Calculated properties

Calculations on Li7Cr2O6F3 (space group P-1) with r2SCAN+U yield a net magnetic moment of 0.00 μB per atom.

With a learned potential, quasi-harmonic to first order, on a structure that the potential relaxed and DFT didn't, we obtain for Cu2S (cuprous sulfide) (space group Fm-3m) a mean linear thermal expansion at 300 K by a learned potential of 27.3 10⁻⁶/K, a mean Grüneisen parameter at 300 K by a learned potential of 3.01, a thermal pressure coefficient at 300 K by a learned potential of 8.32 MPa/K, a thermal expansion along a at 300 K by a learned potential of 27.3 10⁻⁶/K, a thermal expansion along b at 300 K by a learned potential of 27.3 10⁻⁶/K and a thermal expansion along c at 300 K by a learned potential of 27.3 10⁻⁶/K.

With r2SCAN, of the electrons alone, at long wavelengths, we obtain for MgAlF5 (space group C2/c) a birefringence of 0.013 and a refractive index of 1.389.

Calculations on Mg2TiRu2 (space group I4/mmm) (wavelength: 633, thickness: 10) with PBEsol yield a yellowness b* of 6, a chroma C* of 7, a share of sunlight that a flat surface absorbs of 40 %, a transmittance of daylight through a film 10 nm thick of 17 %, a width of the hyperbolic range of photon energy of 0.00 eV and a contrast of the reflectance between polarisations at 633 nm of 4 points.

Calculations on ilmenite-type CaPbO3 (space group R-3) with HSE06 yield a volume of 14.3 Å³ per atom.

With r2SCAN+rVV10, we obtain for SrPdSb (space group P-6m2) a net magnetic moment of 0.00 μB per atom.

With r2SCAN, we obtain for NaZnVO4 (space group Pc) a volume of 15.3 Å³ per atom.

Calculations on Cs2NaNbS4 (space group I-42m) with G₀W₀@r2SCAN yield a least direct gap by G0W0 from r2SCAN of 4.01 eV and an excess of the least direct gap over the band gap by G0W0 from r2SCAN of 0.00 eV.

With HSE06, we obtain for In2GaS3 (space group Cm) a formation energy of -0.67 eV per atom.

With r2SCAN+rVV10, we obtain for K3TaSe4 (space group I-43m) a calculated Kane energy of the transition across the least direct gap of 1.51 eV.

Calculations on K34Cd5SiO24 (space group P31m) with an independent-particle absorption spectrum (r2SCAN, shifted to HSE06's gap) yield a birefringence at 589 nm of 0.013, a refractive index at 589 nm of 1.80 and a calculated height of the onset of absorption above the band gap of 0.02 eV.

Calculations on BaPbSn2 (space group R-3m) with r2SCAN, from the optical spectrum yield a plasma energy of the free electrons of 4.43 eV.

Calculations on In2(NO2)Cl5 (space group Amm2) with rev-vdW-DF2 yield an energy above competing phases of 77 meV/atom.

Calculations on BaHAsO3 (space group P21/m) with HSE06 yield a calculated band gap of 5.07 eV.

Calculations on SiO2 (silicon dioxide) (space group P6/mmm) with HSE06, of the electrons alone, at long wavelengths yield a birefringence of 0.060 and a refractive index of 1.392. Measurements on SiO2 (phase not stated) find a size of the birefringence of 0.009. Measurements on SiO2 (quartz) find a refractive index of 1.544 (white light).

With PBEsol, we obtain for BaYTe2 (space group P63/mmc) a net magnetic moment of 0.00 μB per atom.